Calculated properties

the gas-phase silylation Sb(N(CH3)2)3 + Si2H6 → Sb(N(CH3)2)2(SiH3) + SiH3N(CH3)2 by ωB97X-D3(BJ) -> Sb-N distance (reacting bond in the first reactant) 2.01 Å, Sb-N Mayer bond order (reacting bond in the first reactant) 0.89, Hirshfeld charge on the Sb in the first reactant 0.45 e, Si-Si distance (reacting bond in the second reactant) 2.33 Å, Si-Si Mayer bond order (reacting bond in the second reactant) 0.95, Hirshfeld charge on the Si at the reaction site in the second reactant 0.2 e